Simulation summary

| crystal | case | theory | remark | result |
|---|---|---|---|---|
| second intermediate in the aqueous cleavage of the Si-Si bond of Si(SiH3)2F-SiH3 (a cluster model of silicon) by F⁻ with NH4⁺ | 3 further explicit waters, etchant at 1 mol/L, its parts already together, associative path; at this point: with the bond broken and a new group on the center | B3LYP-D4/C-PCM | - | r(Si–Si_leaving) 4.070 Å |
| intermediate in the aqueous oxidation of the Si-Si bond of SiF3-SiH3 (a cluster model of silicon) by H2O2 with HF | 3 further explicit waters, etchant at 1 mol/L, its parts already together, multistep oxidation; at this point: adduct | B3LYP-D4/C-PCM | - | r(Si–Si_leaving) 2.360 Å; d(Si–O) of the new bond 1.791 Å; ∠(new bond, bond to LG) 87 ° |
| first transition state in the aqueous oxidation of the Si-Si bond of SiH₂(SiH₃)-SiH₃ (a cluster model of silicon) by H₂O₂ | 2 further explicit waters, etchant at 1 mol/L, multistep oxidation; at this point: Si-O forms | B3LYP-D4/C-PCM | - | r(Si–Si_leaving) 2.338 Å; unsigned wavenumber of the imaginary mode 52 cm-1 |
| transition state in the aqueous oxidation of the Si-Si bond of SiF-Si at a corner of a ten-atom cage cut from silicon and capped with H, as on a (111) face (a cluster model of silicon) by H2SO5 | 3 further explicit waters, etchant at 1 mol/L, its parts already together, one-step oxidation; at this point: 2 Si-O bonds form, Si-Si breaks, O-O breaks and 2 H transfers | B3LYP-D4/C-PCM | - | r(Si–Si_leaving) 2.422 Å; unsigned wavenumber of the imaginary mode 443 cm-1; length of the forming Si–O bond 1.827 Å; ∠(forming bond, bond to LG) 76 ° |
| second transition state in the aqueous cleavage of the Si-Si bond of SiF3-SiH2BH3⁻ (a cluster model of boron-doped silicon) by F⁻ | 3 further explicit waters, etchant at 1 mol/L, associative path; at this point: Si-O forms, Si-Si breaks and H transfer | B3LYP-D4/C-PCM | continuum solvation is poor at so high a charge | r(Si–Si_leaving) 2.715 Å; unsigned wavenumber of the imaginary mode 1492 cm-1; length of the forming Si–O bond 1.855 Å; ∠(forming bond, bond to LG) 82 ° |
| the first transition state in the aqueous cleavage of the Si-Si bond of SiH2(OH)-SiH3 (a cluster model of silicon) by OH⁻ with N(CH3)4⁺ | 3 further explicit waters, etchant at 1 mol/L, its parts already together, associative path; at this point: Si-O forms | B3LYP-D4/C-PCM | - | r(Si–Si_leaving) 2.342 Å; unsigned wavenumber of the imaginary mode 118 cm-1; length of the forming Si–O bond 2.456 Å; ∠(forming bond, bond to LG) 78 ° |
| first transition state of aqueous hydrolytic scission of the Si-Si bond in SiF₃-SiH₂SiH₃, a silicon cluster model | 3 further explicit waters, in pure water, associative path; at this point: Si-O forms and H transfer | B3LYP-D4/C-PCM | - | r(Si–Si_leaving) 2.346 Å; unsigned wavenumber of the imaginary mode 194 cm-1; length of the forming Si–O bond 2.283 Å; ∠(forming bond, bond to LG) 177 ° |
| the third transition state in the aqueous cleavage of the Si-Si bond of Si(OH)3-Si(SiH3)3 (a cluster model of silicon) by water | 3 further explicit waters, in pure water, associative path; at this point: 2 H transfers | B3LYP-D4/C-PCM | - | r(Si–Si_leaving) 4.078 Å; unsigned wavenumber of the imaginary mode 1090 cm-1 |
| the transition state of the gas-phase reaction Ru(cymene) + Si(OH)3(Si(OH)3) → Ru(Si(OH)3)2(cymene) | singlet path; second reactant: a molecular model of an oxygen vacancy, which is an Si-Si bond; surface modeled: silica; cymene: p-cymene | ωB97X-D3(BJ) | - | silicon–silicon separation in the breaking bond 2.35 Å; Mayer bond order of the breaking Si-Si bond 0.74; Ru-Si bond distance, shorter forming bond 2.54 Å; Mayer bond order between Ru and Si in the shorter forming bond 0.60; transition-state Ru-Si separation for the longer forming bond 2.58 Å; longer forming Ru-Si bond, Mayer bond order 0.34 |
| first transition state of aqueous hydrolytic scission of the Si-Si bond in Si(SiH₃)F₂-SiH₃, a silicon cluster model | 4 further explicit waters, in pure water, associative path; at this point: Si-O forms and H transfer | B3LYP-D4/C-PCM | - | r(Si–Si_leaving) 2.353 Å; unsigned wavenumber of the imaginary mode 553 cm-1; length of the forming Si–O bond 1.921 Å; ∠(forming bond, bond to LG) 89 ° |
| gas-phase reaction Ru(cymene) + Si(OH)3(Si(OH)3) → Ru(Si(OH)3)2(cymene) | second reactant: a molecular model of an oxygen vacancy, which is an Si-Si bond; surface modeled: silica; cymene: p-cymene | ωB97X-D3(BJ) | - | reactive silicon–silicon bond length in the second reactant 2.32 Å; Si–Si Mayer BO (reacting bond of reactant 2) 0.88; Si Hirshfeld charge (reaction site, second reactant) 0.42 e |
| second intermediate (Int2) in aqueous OH⁻ cleavage of the Si-Si bond in the SiH(SiH₃)₂-SiH₃ silicon cluster model | 2 further explicit waters, etchant at 1 mol/L, associative path; at this point: with the bond broken and a new group on the center | B3LYP-D4/C-PCM | - | r(Si–Si_leaving) 4.107 Å; d(Si–O) of the new bond 1.668 Å; ∠(new bond, bond to LG) 47 ° |
| second transition state (TS2) of Si–Si bond oxidation by the HO₂⁻ anion in water, Si(SiH₃)F₂–SiH₃ cluster model of Si | 1 further explicit water, etchant at 1 mol/L, multistep oxidation; at this point: Si-O forms and Si-O breaks | B3LYP-D4/C-PCM | - | r(Si–Si_leaving) 2.345 Å; unsigned wavenumber of the imaginary mode 66 cm-1 |
| first transition state of aqueous hydrolytic scission of the Si-Si bond in Si(OH)₃-SiH₂F, a silicon cluster model | 3 further explicit waters, in pure water, associative path; at this point: Si-O forms | B3LYP-D4/C-PCM | - | r(Si–Si_leaving) 2.336 Å; unsigned wavenumber of the imaginary mode 84 cm-1; length of the forming Si–O bond 2.238 Å; ∠(forming bond, bond to LG) 79 ° |
| the second transition state in the aqueous oxidation of the Si-Si bond of SiF3-SiH(SiH3)2 (a cluster model of silicon) by peracetic acid | 3 further explicit waters, etchant at 1 mol/L, multistep oxidation; at this point: 2 Si-O bonds form, Si-Si breaks and O-O breaks | B3LYP-D4/C-PCM | - | r(Si–Si_leaving) 2.421 Å; unsigned wavenumber of the imaginary mode 423 cm-1; length of the forming Si–O bond 2.844 Å; ∠(forming bond, bond to LG) 105 ° |
| first transition state in the aqueous cleavage of the Si-Si bond of Si(OH)3-Si(SiH3)2GeH3 (a cluster model of SiGe) by HF2⁻ | 3 further explicit waters, etchant at 1 mol/L, associative path; at this point: Si-F forms and H transfer | B3LYP-D4/C-PCM | - | r(Si–Si_leaving) 2.336 Å; unsigned wavenumber of the imaginary mode 92 cm-1; length of the forming Si–F bond 2.129 Å; ∠(forming bond, bond to LG) 80 ° |